First-principles data

According to PET-OMat-S (machine-learned potential), BeAgAuSiS4 (space group I-4) (remark: doubtful: the cell and its end members may not have kept one structure) has a ΔH_mix relative to BeAg₂SiS₄ (I4̄) and BeAu₂SiS₄ (I4̄) of -3.105 meV/atom.